Simulation summary

compound & symmetry & method & remark & formation energy [eV/atom] \\
\hline
monoclinic Sr₂Ag₃Al & Cm, monoclinic & PET-MAD-S 1.6 (machine-learned potential) & - & -0.28 \\
rhombohedral CsRb₂SbF₆ & R3, rhombohedral & WC & doubtful: it includes the strain energy of another functional's geometry & -2.59 \\
rhombohedral RbLi₂Sb & R3̄m, rhombohedral & HSE06 & doubtful: it includes the strain energy of another functional's geometry & -0.64 \\
hexagonal Fr₆O₂IBr & P6̄m2, hexagonal & r²SCAN & - & -1.46 \\
monoclinic Ag₂CdSiSe₃Te & Cm, monoclinic & LDA & doubtful: it includes the strain energy of another functional's geometry & -0.21 \\
orthorhombic TaAl₂W₆Ti₃ & Imm2, orthorhombic & r²SCAN & - & -0.06 \\
orthorhombic In₄S₄TeSe & Imm2, orthorhombic & PBEsol & - & -0.48 \\
tetragonal AuCu₂Sn & I4̄m2, tetragonal & PBEsol & - & -0.01 \\
Hf3Te2SeH3I3 & Cm & rVV10 & - & -0.89 \\
tetragonal Zr₂PdCu & P4/mmm, tetragonal & r²SCAN & - & -0.36 \\
tetragonal YNbO₄ & I4₁/amd, tetragonal & r²SCAN+D3(BJ)-ATM & - & -3.36 \\
hexagonal La₂GaZn₂Ge & P6̄m2, hexagonal & r²SCAN & - & -0.68 \\
cubic Cs₂HfF₆ & Fm3̄m, cubic & LDA & - & -3.80 \\
rhombohedral LuTl₂InCl₆ & R3, rhombohedral & PBEsol & - & -1.48 \\
orthorhombic GaAl₂As₃ & C222, orthorhombic & vdW-DF3-opt2 & - & -0.43 \\
Ru2NiPtO8 & Immm & PBEsol & - & -0.91 \\
cubic CdMnCr₄Se₈ & F4̄3m, cubic & PBEsol & - & -0.46 \\
monoclinic NbAl & P2₁/m, monoclinic & rev-vdW-DF2 & - & -0.29 \\
trigonal HfTi₂S₅Se & P3m1, trigonal & rev-vdW-DF2 & - & -1.55 \\
trigonal ZrTaSnS₆ & P3m1, trigonal & SOGGA & doubtful: it includes the strain energy of another functional's geometry & -0.98 \\
rhombohedral Cs₂AuCl & R3̄m, rhombohedral & SevenNet-0 (machine-learned potential) & - & -1.18 \\
monoclinic ordered CaI₀.₅Cl₁.₅ & Cm, monoclinic & vdW-DF3-opt1 & - & -2.46 \\
orthorhombic In₂Ga₃P₃Te₂Se & Pmm2, orthorhombic & HSE06 & doubtful: it includes the strain energy of another functional's geometry & -0.43 \\
BeZnSnSiAs4 & I-4 & r²SCAN+D3(BJ) & doubtful: it includes the strain energy of another functional's geometry & -0.24 \\
trigonal GaB₅P₆ & P31m, trigonal & PBEsol+D3 & - & -0.34 \\
trigonal ordered AlAs₀.₂₅P₀.₇₅ & P3m1, trigonal & SCAN & doubtful: it includes the strain energy of another functional's geometry & -0.71 \\
cubic PbSe₂ & Fd3̄m, cubic & PBEsol & - & -0.01 \\
rhombohedral Mg₃CdSTe₃ & R3m, rhombohedral & r²SCAN+D3(BJ)-ATM & - & -1.03 \\
trigonal CaLaAu₂As₂ & P3̄m1, trigonal & r²SCAN+rVV10 & - & -1.04 \\
trigonal Ag₂GaAl₂ & P3̄m1, trigonal & PBEsol & - & 0.03 \\
rhombohedral Zn₂In₃GaO₈ & R3̄m, rhombohedral & RPA@r²SCAN & - & -1.86 \\
Y2ScMg & P4mm & PET-OMat-S (machine-learned potential) & - & 0.00 \\